Crystal	Symmetry	Case	lab value	Method	Remark	Result
Ag2MgGeS2Te2	#42	-	-	DFT-r2SCAN	-	formation energy -0.44 eV/atom
Li4ZnN2	#166	-	-	TM	-	formation energy -0.40 eV/atom
Au2In	#139	-	-	DFT-PBEsol	-	elastic constant C13 107.2 GPa; elastic constant C33 237.9 GPa; elastic constant C44 21.39 GPa; Drude plasma energy (mean over directions) 8.198 eV; Drude plasma energy (in the basal plane) 8.333 eV; Drude plasma energy (along c) 7.923 eV
AuGaSSe	#24	-	-	SevenNet-0 (machine-learned potential)	doubtful: it relaxed to a cell whose proportions differ from the given one's by over 8%	bulk modulus 53 GPa
cesium hexafluoroaurate	#148	under biaxial strain of -2% in the (10-10) plane	-	SOGGA11-X	-	theoretical band gap 7.05 eV
Ca3AlO	Pm-3m	-0.5% uniaxial strain along [110]	-	DFT-r2SCAN	-	lowest optical phonon at the zone centre (negative if imaginary) 149.0 cm⁻¹
vanadium diboride	#166	-	VB2 (P6/mmm): bulk modulus = 322 GPa	DFT-r2SCAN	-	bulk modulus 248 GPa
zinc-blende CdS	F-43m	+1% uniaxial strain along [001]	unstrained CdS (sphalerite, F-43m): band gap = 2.42 eV (298 K)	DFT-HSE06	-	theoretical band gap 1.89 eV
TiPt2Ni	I4/mmm	-	-	DFT-r2SCAN	-	resistivity times mean free path, ρλ (in the basal plane) 15.90 10⁻¹⁶ Ω m²; resistivity times mean free path, ρλ (along c) 10.88 10⁻¹⁶ Ω m²
Mg2PbGeAs4	#82	-	-	DFT-PBEsol	-	formation energy -0.16 eV/atom
LaCu4Pd	#216	-	-	revTPSS	-	volume 15.0 Å³/atom
CdYAl	#194	-	-	DFT-PBEsol	-	bulk modulus 72 GPa
NbMoGe4	#12	-	-	PET-OMat-S (machine-learned potential)	-	bulk modulus 140 GPa
Cs2SrPbCl6	Fm-3m	-	-	DFT-HSE06	-	formation energy -2.01 eV/atom
InGa5P5Sb	#156	-	-	sX-LDA	-	volume 22.1 Å³/atom
ordered Al0.5In0.5GaNAs	#6	under biaxial strain of +3% in the (001) plane	-	PET-OMat-S (machine-learned potential)	-	volume 18.6 Å³/atom